Simulation summary

compound, functional, remark, reaction energy at infinite separation of the adsorbed species [eV]
CCHCHCHCHC* → CHCHCHC* + CHC* on Mo(110), optB88-vdW//rev-vdW-DF2, not checked against measurements, -0.87
conversion of adsorbed CH2CHCHCH2 and adsorbed oxygen into adsorbed CH2CHCHCH and adsorbed OH on Ru(10-11), optB88-vdW//rev-vdW-DF2, not checked against measurements, 0.27